Cs2Sr2PAs (space group P4mm) by GGA-PBEsol → C13 13.65 GPa, C33 34.73 GPa, C44 4.28 GPa, VRH Poisson's ratio 0.308
TlInTiF6 (space group Cm) by HSE → a-axis length 9.891 angstrom, b-axis length 6.411 angstrom, c lattice constant 5.104 angstrom
WMoV2O10 (space group #81) by r²SCAN (remark: doubtful) → harmonic mean of the directional hole effective masses 2.141 m_e, maximum site-projected spin moment 0.937 μ_B, median energy of optical transitions 5.801 eV
Sn2Ge2STe3 (space group #160), neutral Vac_Sn (3-fold site), calculated in a cell of 32 atoms by r²SCAN → mean radial displacement of the defect's first coordination shell (positive outward) 0.333 angstrom, displacement d_max of the most displaced host atom 0.499 angstrom
Zn2AuBaSi (space group #107), Cd_Zn, on 1 of 10 sublattice sites by optB88-vdW → DOS within ~0.4 eV of E_F 0.374 states/eV per atom
AlPt2Co3, (110)-oriented slab, ~8 Å slab cut parallel to {110} of the tetragonal parent structure, with Cu occupying the outermost Al sites by HSE → magnetization M 1.14 μ_B/atom
ScZr2Al (space group P4/mmm) by r²SCAN → DOS within ~0.4 eV of E_F 0.916 states/eV per atom
Ni4La2Sb2CN (space group #12) by GGA-PBEsol → formation energy from the elements -0.53 eV per atom
IrSc2Mg (space group #225) by r²SCAN → DOS within ~0.4 eV of E_F 0.633 states/eV per atom
Pt2MoSi3 (space group #26), neutral Pt_Si (next to 2 Mo, 4 Pt and 2 Si), calculated in a cell of 24 atoms by r2SCAN+SOC → DOS within ~0.4 eV of E_F 0.345 states/eV per atom
RbH2OF (space group #62), (0 1 0)-oriented surface, 4.1 Å thick by vdW-DF3-opt2 (remark: doubtful: the cells may differ in a second way, such as a distortion that only some of them made, so their differences needn't come from the stated change) → electron affinity (EA) 1.51 eV
AlAuTi (space group #107) by OFR2 → computed electronic band gap 0.00 eV
Cd3Zn3Se2Te4 (space group P3m1), In substituting for Zn (site 2 of 3), 1 in 9 by GGA-PBEsol (remark: doubtful: the k-mesh, or the interpolation on it, may be too coarse) → substitution energy E_sub 0.82 eV
TlAu3O6 (space group C2/m), sheet, 1 layer by MS-B86bl → ionization potential (IP) 6.37 eV
La5PAs4 (space group #71), (1 0 0)-oriented surface, 8.6 Å thick by HSE → ionization potential (IP) 3.56 eV
NbRb2O3F (space group #107) by SevenNet-0 (machine-learned potential) → V/N 17.3 Å3/atom
AlCuPd2 (space group #139), (1 0 0)-oriented surface, 10.0 Å thick by HSE → computed electronic band gap 0.00 eV
Y3BiO3 (space group P-1), P substituting for O (site 3 of 3), 1 in 12 by GGA-PBEsol → substitution energy E_sub 3.95 eV
K2CdN12 (space group C2/m), neutral N vacancy (site 5 of 6), 45-atom cell by GGA-PBEsol → mean radial displacement of the defect's first coordination shell (positive outward) -0.608 angstrom, displacement d_max of the most displaced host atom 0.990 angstrom
Pb3SnSe4 (space group Pmn21), Ge substituting for Pb (site 1 of 2), 1 in 12 by r2SCAN+rVV10+SOC (remark: doubtful: it includes the strain energy of another functional's geometry) → substitution energy E_sub 0.87 eV
PtNi4Sc (space group #65) by GGA-PBEsol → formation energy from the elements -0.39 eV per atom
aluminum antimonide (AlSb) (space group #136), (1 0 0)-oriented surface, 15.0 Å thick by optPBE-vdW → ionization potential (IP) 5.24 eV [expt.: AlSb (phase not stated): ionisation energy 5.22 eV (photothreshold)]
PbMgF6 (space group #148), (11-20)-oriented surface, 13.3 Å thick by LDA → ionization potential (IP) 9.50 eV
GaAlAg2Te4 (space group #4) by HSE → ΔH_mix relative to AgGaTe2 (P21/c) and AgAlTe2 (P21/c) 0.992 meV/atom